erbium lutetium chloride (ErLuCl6) (space group R-3), (01-12) facet by the study of adsorption in HSE06+D4 (starting from r2SCAN+rVV10's structures) => ΔE_ads(CO) at the HSE06-D4 level -0.67 eV
Cu3Br2Cl(010) surface (space group Imm2) by the study of adsorption in HSE06+D4 (starting from r2SCAN+rVV10's structures) => ΔE_ads(CO) at the HSE06-D4 level -0.80 eV